At the r2SCAN+U+rVV10 level, C$_{3}$H$_{7}$MnNO$_{6}$ [Pna2$_{1}$] shows a shear modulus G of 12.1 GPa, a Young's modulus (Y) of 32.1 GPa, a negative ratio of transverse to axial strain of 0.32, a crystallographic density D$_{x}$ of 2.06 g/cc, an incompressibility K of 30.0 GPa and a universal anisotropy factor A$_{U}$ of 0.23.